{"compound": "Si(100)-(2×1), with one H on each dimer atom", "system": "dicarbonyl(methylcyclopentadienyl)(nitrosyl)molybdenum adsorbed, 1.18 nm² cell", "method": "transition-state theory on r2SCAN+rVV10", "remark": "not checked against measurements", "log10 of the rate constant of molecular desorption in s⁻¹ (150 °C)": 12.2}
{"compound": "clean Cu(111)", "system": "tetrakis(dimethylamido)zirconium adsorbed on a full inhibitor layer of butanethiol (bound by BuSH → C4H9S* + ½ H2; 6.1 per nm²), less one molecule per cell,, 1.48 nm² cell", "method": "transition-state theory on optB88-vdW//r2SCAN+rVV10", "remark": "not checked against measurements; with estimated vibrations", "log10 of the rate constant of molecular desorption in s⁻¹ (150 °C)": 9.4, "log10 of the rate constant of molecular desorption in s⁻¹ (250 °C)": 11.3, "log10 of the rate constant of molecular desorption in s⁻¹ (350 °C)": 12.5}
{"compound": "SiOCH, modeled as methylated amorphous SiO2 with 2.8 Si-CH3 and 1.4 OH per nm²", "system": "(2,4-dimethylpentadienyl)(ethylcyclopentadienyl)ruthenium adsorbed on a full inhibitor layer of (dimethylamino)trimethylsilane (bound by SiMe3(NMe2) + H* → SiC3H9* + C2H7N; 0.7 per nm²), 1.45 nm² cell", "method": "transition-state theory on HSE06-D3(BJ)//r2SCAN+rVV10", "remark": "not checked against measurements; one patch of a glass that a learned potential made; the slab may have a lower form; with estimated vibrations", "log10 of the rate constant of molecular desorption in s⁻¹ (150 °C)": 11.0, "log10 of the rate constant of molecular desorption in s⁻¹ (250 °C)": 12.5}
{"compound": "bare TiN(100)", "system": "(2,4-dimethylpentadienyl)(ethylcyclopentadienyl)ruthenium adsorbed on a full inhibitor layer of trimethoxy(propyl)silane (bound by Si(nPr)(OMe)3 → SiC5H13O2* + CH3O*; 1.7 per nm²), 1.78 nm² cell", "method": "transition-state theory on r2SCAN+rVV10", "remark": "not checked against measurements; its electronic state is in doubt; with estimated vibrations", "log10 of the rate constant of molecular desorption in s⁻¹ (150 °C)": 12.5}
{"compound": "OH-terminated amorphous HfO2 (6.7 OH nm⁻²)", "system": "(cyclopentadienyl)tris(dimethylamido)hafnium adsorbed on a full inhibitor layer of butanethiol (bound by BuSH + OH* → C4H9S* + H2O; 3.3 per nm²), 1.19 nm² cell", "method": "transition-state theory on rev-vdW-DF2//r2SCAN+rVV10", "remark": "not checked against measurements; one patch of a glass that a learned potential made; with estimated vibrations", "log10 of the rate constant of molecular desorption in s⁻¹ (150 °C)": 11.8}
{"compound": "clean W(110)", "system": "tetraisopropoxohafnium adsorbed on a full inhibitor layer of acetic acid (bound by AcOH → C2H3O2* + ½ H2; 7.4 per nm²), less one molecule per cell,, 1.48 nm² cell", "method": "transition-state theory on r2SCAN+rVV10", "remark": "not checked against measurements; with estimated vibrations", "log10 of the rate constant of molecular desorption in s⁻¹ (150 °C)": 12.1}
{"compound": "clean Mo(110)", "system": "tricarbonyl(trimethylenemethane)ruthenium adsorbed on a full inhibitor layer of acetic acid (bound by AcOH → C2H3O* + O* + ½ H2; 3.9 per nm²), less one molecule per cell,, 1.54 nm² cell", "method": "transition-state theory on rev-vdW-DF2//r2SCAN+rVV10", "remark": "not checked against measurements; it binds more strongly between the inhibitors; rates may be too high at low temperature; with estimated vibrations", "log10 of the rate constant of molecular desorption in s⁻¹ (150 °C)": 12.4}
{"compound": "amorphous Si3N4 slab with NH2 and NH densities of 4.3 and 4.3 nm⁻² bearing the N-WF5* species left when WF6 reacts with N-H* and gives off HF", "system": "H2 adsorbed, 1.16 nm² cell", "method": "transition-state theory on rev-vdW-DF2//r2SCAN+rVV10", "remark": "not checked against measurements; one patch of a glass that a learned potential made; the precursor's own reaction is doubtful; the slab has a lower form", "log10 of the rate constant of molecular desorption in s⁻¹ (250 °C)": 13.0, "log10 of the rate constant of molecular desorption in s⁻¹ (350 °C)": 13.0, "log10 of the rate constant of molecular desorption in s⁻¹ (450 °C)": 12.9}